Calculated properties

Task: estimate the r2SCAN+rVV10 result for La<sub>2</sub>SSb in #164.
Answer: bare plasma frequency ω<sub>pl</sub> 2.94 eV, rms band velocity at the Fermi level 4.84 ×10⁵ m/s, ρ<sub>0</sub> × λ 30.2 ×10⁻¹⁶ Ω m², ω<sub>p</sub>,min 1.89 eV, ħω_p (max) 3.34 eV and product of resistivity and electron mean free path along the most favourable axis 23.6 ×10⁻¹⁶ Ω m²

Task: estimate the r2SCAN result for In<sub>2</sub>IrLa<sub>2</sub>Pd<sub>3</sub> in #156.
Answer: per-atom electron population of the occupied Pd(4d) states 9.3, mean energy of the filled palladium 4d states measured from the Fermi level -3.06 eV, per-atom electron population of the occupied In(5s) states 1.2, mean energy of the filled indium 5s states measured from the Fermi level -6.06 eV, per-atom electron population of the occupied In(5p) states 2.0 and mean energy of the filled indium 5p states measured from the Fermi level -2.85 eV

Task: estimate the r2SCAN+rVV10 shifted to the HSE06 gap result for C<sub>28</sub>H<sub>28</sub>CoN<sub>2</sub>O<sub>12</sub> in #2.
Answer: direct-transition absorption onset at α = 1 × 10⁴ cm⁻¹ 3.26 eV, calculated absorption onset relative to the band gap 0.01 eV, direct-transition absorption onset at α = 10 × 10⁴ cm⁻¹ 5.05 eV, coefficient of direct absorption for 589 nm light 0.00 per μm and limiting efficiency of a 0.5-micrometre-thick solar cell based on the direct absorption spectrum 1.7 %

Q: What does r2SCAN give for Ti12Al3Sb in Pmmm?
A: The nearest-neighbour Ti–Ti distance is 2.54 Å, the first-neighbor distance r(Ti–Al) is 2.84 Å and the first-neighbor distance r(Ti–Sb) is 2.91 Å.